crystal  symmetry  case  method  remark  result
Cs₂In₂Br₃F₃  R3m, rhombohedral  -  WC  -  direction-averaged hole mass mh (harmonic mean) 1.259 m0
α-Si₃N₄  P31c, trigonal  +3.6% shear deformation between [0001] and [11̄00]  GFN1-xTB (tight binding)  doubtful  direction-averaged hole mass mh (harmonic mean) 2.520 m0
ScGaZnO4  R3m  on the lattice of InGaZnO4  DFT-PBE  doubtful  direction-averaged hole mass mh (harmonic mean) 1.241 m0
NaCl-type NaBr  -  pressurized to 4.5 GPa  LDA+SOC  -  direction-averaged hole mass mh (harmonic mean) 0.766 m0
ZnBi₂Te₄  -  2D sheet, biaxially strained in plane by +1.2%  DFT-PBE  -  direction-averaged hole mass mh (harmonic mean) 0.425 m0; strain energy Es 1.760 meV per atom; average in-plane stress (tensile positive) 1.036 N/m
ordered In₀.₅Al₀.₅Sb  P3m1, trigonal  under uniaxial strain of +2% in the [112̄0] direction, other dimensions fixed  GLLB-SC  -  direction-averaged hole mass mh (harmonic mean) 0.115 m0
In6AlGaSe8  Amm2  -  DFT-PBEsol  -  direction-averaged hole mass mh (harmonic mean) 0.402 m0
HfSnGe2O8  Cmm2  +2.4% biaxial strain in the (010) plane, other dimensions held  DFT-PBEsol  -  direction-averaged hole mass mh (harmonic mean) 1.683 m0; strain energy Es 21.29 meV per atom; average of the two in-plane principal stresses (tension taken as positive) 12.80 GPa
ordered Sn₀.₅Ge₀.₅Bi₂S₄  C2/m, monoclinic  -  rev-vdW-DF2  -  direction-averaged hole mass mh (harmonic mean) 0.477 m0
InGa₃Al₂As₆  P3m1, trigonal  -0.5% (112̄0) biaxial strain  DFT (r2SCAN)  -  direction-averaged hole mass mh (harmonic mean) 0.226 m0; strain energy Es 0.590 meV per atom; average of the two in-plane principal stresses (tension taken as positive) -0.768 GPa
Ca₂H₃PO₆  P6̄2m, hexagonal  under uniaxial strain of +3.6% in the [0001] direction, other dimensions fixed  DFT-PBEsol  doubtful  direction-averaged hole mass mh (harmonic mean) 1.503 m0
Zn2SnSiO6  R3  +2% biaxial strain in the (11-20) plane  DFT (LDA)  -  direction-averaged hole mass mh (harmonic mean) 2.186 m0; strain energy Es 8.478 meV per atom; average of the two in-plane principal stresses (tension taken as positive) 6.813 GPa
ordered Sn₀.₅Si₀.₅O₂  F222, orthorhombic  -1% (001) biaxial strain  PBE+D3(BJ)  doubtful  direction-averaged hole mass mh (harmonic mean) 2.093 m0
YGa₂AlN₄  P4̄2m, tetragonal  -  DFT-PBE  -  direction-averaged hole mass mh (harmonic mean) 1.242 m0
Mg2Cd6S3Se5  Cm  +1% biaxial strain in the (001) plane  DFT-PBE  -  direction-averaged hole mass mh (harmonic mean) 0.355 m0; strain energy Es 0.965 meV per atom; average of the two in-plane principal stresses (tension taken as positive) 0.654 GPa
SrAl₂B₂O₇  R32, rhombohedral  -  r²SCAN+rVV10  doubtful  direction-averaged hole mass mh (harmonic mean) 4.543 m0